Simulation summary

Within r2SCAN+rVV10, the reaction Zr-O + H2O → Zr-OH + H-O of one molecule with one Zr-O bond in amorphous ZrSiO4 (at one 2.23 Å bond picked as typical, with the attacked Zr bonded to 7 O, and the leaving O to 4 Zr at angles of 97°, 109° and 140° to the bond, at the transition state) (remark: a learned potential made the glass; other bonds change too; the attacked bond doesn't fully break) is found to have a Bader charge on the attacked Zr atom of 2.72 e, a Bader charge on the leaving O atom of -1.34 e, a net atomic charge of the molecule's O from Bader analysis of -1.33 e and a QTAIM charge of the transferred H atom of 0.60 e. an O dangling bond (backed by two Hf) near the interface of amorphous HfO2 on monolayer WSe2 (1.6 Å into the amorphous HfO2 from interface 1, Fermi level at the VBM of monolayer WSe2, against H2 molecules) was studied in HISS (remark: one site in one model; not checked against measurements), where its defect formation energy with the hydrogen-passivated site as the starting structure, charge 0 equals 2.92 eV and its defect formation energy with the hydrogen-passivated site as the starting structure, charge -1 equals 2.07 eV. Within rev-vdW-DF2//r2SCAN+rVV10, an inhibitor layer of acetylacetone (enol) (bound by Hacac → C5H7O2* + H*, opening a bond of the surface) on amorphous SiO2 film surface with an areal OH density of 4.1/nm² (in-plane cell area 1.45 nm²) (remark: r2SCAN+rVV10 missed its lab check on layers' densities and losses; one more molecule would fit; one patch of a glass that a learned potential made; the slab has a lower form; this layer may not form) is found to have a reaction energy per added molecule from 0 to 0.7 per nm² of -1.00 eV and a reaction energy per added molecule from 0.7 to 1.4 per nm² of -0.38 eV. Within DFT-r2SCAN, Mg on Hf's site next to N on O's site in HfZrO4 (Pc) (polar orthorhombic phase, Hf and Zr in alternate (001) planes, charge +3, on the O site with 2 Hf at 2.04 to 2.13 Å and 1 Zr at 2.17 Å) is found to have a Bader charge of one O atom 4.3 Å from the defect center of -1.33 e, a Bader charge of one O atom 4.9 Å from the defect center of -1.32 e and a Bader charge of one O atom 5.8 Å from the defect center of -1.31 e. Within ωB97M-V//PBE0-D3(BJ), the gas-phase reaction SiMe4 + H2O → SiMe3(OH) + CH4 is found to have an enthalpy change of the reaction at 298 K of -102.2 kJ/mol, a reaction Gibbs free energy at 298 K and 1 bar of -106 kJ/mol, a reaction Gibbs free energy at 500 K and 1 bar of -108 kJ/mol and a reaction Gibbs free energy at 700 K and 1 bar of -109 kJ/mol. the gas-phase dissociative ionization e⁻ + GeMe4 → GeMe3⁺ + CH3 + 2 e⁻ was studied in CCSD(T)//ωB97X-D3(BJ) (remark: not checked against measurements), where its 0 K thermochemical limit for the reaction equals 9.81 eV. Within DFT-HSE06, V_Te + V_Te (adjacent, same plane) in freestanding 1L GaTe (remark: depends on the cell's size; not checked against measurements) is found to have a charge-neutral formation energy relative to the elemental solid of Te of 4.82 eV, a neutral-state formation energy at the Ga-rich chemical potential limit of 2.96 eV and a neutral-state formation energy at the Te-rich chemical potential limit of 4.82 eV. Sc5Sn3 intermetallic (P63/mcm, #193) (r²SCAN geometry) was studied in PBEsol + Boltzmann transport with a constant mean free path (remark: the same calculation in r2SCAN missed its lab check; a component's sign depends on the scattering that is assumed), where its ordinary RH at 295 K (H ∥ a, low-field limit, negative if electron-like) equals -6.59 ×10⁻¹⁰ m³/C, its RH (ordinary, B → 0, B ∥ c, T = 295 K, negative if electron-like) equals -5.34 ×10⁻¹⁰ m³/C and its ordinary RH at 295 K (low-field limit, directional average, negative if electron-like) equals -6.17 ×10⁻¹⁰ m³/C. the aqueous-phase reaction of F⁻ with Si(OH)3-SiH3 (Si cluster model) that breaks the Si-Si bond (no further explicit waters, etchant at 1 mol/L, associative path) was studied in ωB97M-V/C-PCM//B3LYP-D4 (remark: this method missed its lab check; with so few waters the separated reactants lie too high, so the etchant seems too reactive), where its Gibbs free energy of association of the separated reactants into the reactant complex at 25 °C equals -40.2 kJ/mol, its free energy of the Si–F bond-forming transition state TS1 relative to the isolated reactants at 25 °C equals -22.1 kJ/mol, its ΔG of the first intermediate (adduct) vs. separated reactants at 25 °C equals -45.9 kJ/mol, its ΔG(TS2, Si–Si cleavage) vs. separated reactants at 25 °C equals -44.3 kJ/mol, its Gibbs energy of the 2nd intermediate with respect to the infinitely separated reactants at 25 °C (bond ruptured, new group attached to the centre) equals -57.1 kJ/mol and its ΔG(TS3, H transfer) vs. separated reactants at 25 °C equals -53.2 kJ/mol. Within r2SCAN+rVV10, a gain peak (mostly the Si-H stretch of SiH2 bonded to C and Ge) in the infrared difference spectrum (after less before, reacting groups only, field normal to the surface, 20 cm-1 line width) of the step SiH3CH3(g) → SiH2CH3* + H* (at the two atoms of one dimer (bare Si and bare Ge)) on (2×1) reconstruction of clean Si(001) (2.4 nm² per periodic cell) (remark: not checked against measurements; this method's intensities are noisy on Si and Ge, and weak ones by twofold or more; the product may have lower forms) is found to have an increase in IIR per cell, reported as one line of the same peak amplitude of 27 km/mol. a shorted capacitor of wurtzite Al0.67Sc0.33N (0001) between Zr-ended ZrN(111) electrodes (8 cation planes thick, ordered alloy with zigzag chains of the rarer cation, rock-salt ZrN strained to fit the film, abrupt single-domain model) was studied in HSE06 band edges on the r2SCAN+rVV10 line-up (remark: this method missed its lab check), where its electron SBH at the interface on the tail side of the polarization vector equals 1.14 eV, its electron barrier Φe at the interface with positive bound polarization charge equals 0.70 eV, its hole Schottky barrier height with polarization pointing away from the interface equals 2.98 eV and its hole barrier height for polarization directed toward the interface equals 3.42 eV. V_Zn–Sn_Ga in IGZO (P2/m, #10) (Ga and Zn ordered in rows, charge 0, spin 1/2, about C1 symmetry, nucleus: Sn with 5 O at 1.95 to 2.05 Å, part of the defect, 4.84 Å from the atom with the most spin) was studied in DD-PBE0 on HSE06 geometries (remark: this charge is never the stable one; the isotropic part lacks core polarization), where its a_iso(¹¹⁹Sn) equals 4.90 MHz and its anisotropic part (A∥ − a)/2 of the ¹¹⁹Sn hyperfine interaction equals -0.28 MHz. A top Hf atom (originally bonded to 5 F and 1 O) carrying 3 Cl (the surface has 3 F fewer) on amorphous HfO2 film surface carrying 6.7 fluorine atoms per nm² (1.19 nm² slab cell) was studied in r2SCAN+rVV10 (remark: a state may be metastable; one patch of a glass that a learned potential made; the surface is metastable, as it has a lower form), where its q_Bader(Hf) equals 2.69 e, its total ligand charge by Bader partitioning equals -2.00 e, its outward atomic displacement of Hf equals 0.20 Å, its length of the shortest bond between Hf and a surface atom equals 2.00 Å and its number of unbroken bonds between the Hf atom and the surface equals 4. Within HSE06-D3(BJ)//r2SCAN+rVV10 with a ωB97M-V cluster correction, the etch step (*Ge)GeF3 + HF(g) + H2O(g) → *GeH + GeF4(g) + H2O(g) (HF breaking the last Ge-Ge back bond, with H2O as the proton's relay; once the site has reacted with 2 HF) on H/Ge(100)-(2×1) with H-Ge-Ge-H dimers (A_cell = 1.28 nm²) (remark: not checked against measurements) is found to have a co-adsorption energy of the two reactant molecules (negative if bound) of -0.90 eV. Within scalar-relativistic ωB97M-V, an isolated neutral Sn–Ba atom pair (lowest state found, E(AB) − E(A) − E(B)) (remark: not checked against measurements) is found to have an interaction energy at a separation of 0.35 Å of 9974.8 eV, an interaction energy at a separation of 0.4 Å of 6980.3 eV, an interaction energy at a separation of 0.45 Å of 5008.9 eV, an interaction energy at a separation of 0.5 Å of 3688.9 eV, an interaction energy at a separation of 0.6 Å of 2050.3 eV and an interaction energy at a separation of 0.7 Å of 1219.7 eV. P on Si's site next to a vacancy of Si in zinc-blende SiGe (F-43m) (an ordered alloy, charge 0, spin 1/2, about C1 symmetry, nucleus: Ge with 1 P at 2.44 Å and 2 Si at 2.48 to 2.49 Å, 3.48 Å from the atom with the most spin) was studied in DD-PBE0 on HSE06 geometries (remark: the ground state is unsure; rough, as it's sensitive to the k-mesh; the isotropic part lacks core polarization), where its isotropic ⁷³Ge hyperfine constant equals -43.2 MHz and its ⁷³Ge dipolar hyperfine constant T (A∥ = a_iso + 2T) equals -0.78 MHz. the reaction MoCl4* → MoCl3* + Cl* on Mo(110) precovered with 5.3 Cl per nm² (1.12 nm² cell) was studied in optB88-vdW//rev-vdW-DF2 (remark: the same calculation in rev-vdW-DF2 missed its lab check on clean surfaces' barriers; the layer rearranges into a higher form than its reference, and a lower one may exist; further bonds break past the saddle), where its transition-state energy referenced to the vapour-phase reactant equals -3.45 eV and its change in apparent activation energy relative to the clean surface, both measured from the gas phase equals 2.02 eV. A Zn atom (bonded to 4 O; 3.32 Å from the defect) at interstitial H (charge -1; as H on metal; nearest metals Zn at 1.7 Å, In at 1.8 Å, Ga at 2.8 Å, In at 3.2 Å and Zn at 3.2 Å) in a-In–Ga–Zn–O with cation ratio In:Ga:Zn = 1:3:2 was studied in DFT-r2SCAN (remark: such values missed their lab check; a learned potential made the glass; the structure isn't a minimum in HSE06; usually not the lowest form at this charge; the sign means little, as η is near 1), where its ⁶⁷Zn quadrupolar coupling constant C_Q equals 24.0 MHz and its quadrupolar asymmetry equals 0.95. single Zn atom on freestanding 1H-MoSe2 monolayer with an Se divacancy formed by removing the top and bottom Se atoms of one column was studied in HSE06+rVV10 on r2SCAN+rVV10 geometries (remark: not checked against measurements; assumes that the spin changes freely), where its through-plane migration barrier across the sheet from the landing site equals 1.83 eV. the gas-phase reaction Ni(vtms)(CO)3 → Ni(vtms)(CO)2 + CO (vtms: vinyltrimethylsilane) was studied in a collision-limit estimate on ωB97M-V//PBE0-D3(BJ) (remark: not checked against measurements), where its log10 of an upper bound on the high-pressure rate constant in s⁻¹ at 200 °C equals 12.0 and its log10 of an upper bound on the high-pressure rate constant in s⁻¹ at 300 °C equals 13.0. CHF3 adsorbate on a fluorinated m-ZrO2(-111) slab, 18.0 F atoms/nm² (adsorbed as the whole molecule, 0.75 per square nanometre) was studied in r2SCAN+rVV10 (remark: the surface is metastable, as it has a lower form), where its shortest bond from adsorbate F to surface Zr equals 2.61 Å, its largest Δd(C-F) on adsorption equals 0.052 Å and its largest Δd(C-H) on adsorption equals -0.003 Å. Lanthanum on a hafnium site at an I2-type (0001) stacking fault in hafnium (P63/mmc, #194) was studied in DFT-r2SCAN, where its nearest-neighbour distance of La at the site closest to the fault plane equals 3.233 Å, its La nearest-neighbour distance far from the fault plane equals 3.219 Å and its relaxation volume at a bulk-like site far from the fault plane equals 9.6 Å^3. Within DFT (LDA), Pca2₁ HfO2 with 12.5% Sc on cation sites and 6.25% F on anion sites (unstressed, one Hf28Sc4O60F4 special quasi-random structure, single-domain, long axis labelled 1, positive 3 along the polarization relative to the fluorite parent phase) (remark: not checked against measurements) is found to have a piezoelectric constant e33 of -1.24 C/m², a piezoelectric constant e31 of -1.17 C/m², a piezoelectric constant e32 of -1.29 C/m², a piezoelectric constant e15 of -0.19 C/m² and a piezoelectric constant e24 of 0.58 C/m². Al(CH3CH(CH2)CH3)2(EtCp) adsorbed on Al/Co-terminated CoAl(110) was studied in rev-vdW-DF2 (remark: this method missed its lab check on binding energies; the program warned about an electronic state), where its harmonic free energy of adsorption at 10 Pa and 200 °C equals -1.53 eV, its harmonic free energy of adsorption at 10 Pa and 300 °C equals -1.19 eV and its harmonic free energy of adsorption at 10 Pa and 400 °C equals -0.85 eV.